A niobium dopant on a bismuth site (site 1 of 3) in nevskite (bismuth monoselenide) (1 in every 18 substituted) was studied in r2SCAN+rVV10 (remark: doubtful: it includes the strain energy of another functional's geometry), where its substitution energy E_sub equals -0.1 eV.
Within r²SCAN, the (11-20) face of trigonal Al2CuNi2 (P3m1, No. 156) (d_slab = 5.9 Å) is found to have an E_vac − EF of 4.7 eV.
Within PBEsol, the (001) surface of Zr8Au (I4/mmm) (4.2 Å film) is found to have a surface energy per unit area of 1.6 J/m^2.
Within MGGAC, tetragonal Ir8Cr (I4/mmm, No. 139) is found to have a mean density of states in a window of roughly ±0.4 eV centred on EF of 0.826 states/eV per atom.
The (100) face of orthorhombic FeLaSi2 (Cmcm, No. 63) (d_slab = 10.3 Å) was studied in HSE06, where its magnetic moment per atom equals 0.7 μB per atom.
Within revTPSS, neutral antisite sodium on the aluminum sublattice in cubic AlNaCs2F6 (Fm-3m, No. 225) (40-atom supercell, referenced to the pure elements) (remark: doubtful: it includes the strain energy of another functional's geometry) is found to have a formation energy of 10.9 eV.
Within PBEsol, a neutral F vacancy in Li2TiF6 (P-31m) (27-atom cell) is found to have a total spin moment per cell of 1 μ_B and a largest single-site spin moment (m_max) of 0.393 μ_B.
Within mBEEF, the (100) surface of Rh2PdSn (I4/mmm) (4.1 Å film) is found to have a mean density of states in a window of roughly ±0.2 eV centred on EF of 1.528 states/eV per atom.